Calculated properties

Crystal & Symmetry & Case & Theory & Remark & Total magnetic moment per atom [μB/atom] & lab value \\
\hline
hexagonal HoTeH & P-6m2 & - & BEEF-vdW & not the ground state & 1.25 & - \\
trigonal Ba2MnO3 & P-3m1 & at 4 gigapascals & HSE06 & - & 0.83 & - \\
monoclinic CuNiO2 & C2/m & 120° spin spiral & PBEsol & - & 0.00 & - \\
monoclinic Na3Mn2BiO6 & C2 & +2.25% (001) biaxial strain, out-of-plane dimension fixed & PBEsol & - & 0.00 & - \\
tetragonal Mn2RuGa & P4/mmm & at 8 gigapascals & PBEsol+SOC & - & 0.00 & Mn2RuGa (C1b, F-43m): saturation moment per atom = 0.1 μB (cubic film) \\
tetragonal TaCo8 & I4/mmm & - & r2SCAN & - & 1.28 & - \\
orthorhombic TaMoCo3Al3 & Pmm2 & - & r2SCAN & - & 0.56 & - \\
trigonal TiMoNbO6 & P-31c & - & TASK & not the ground state & 0.33 & - \\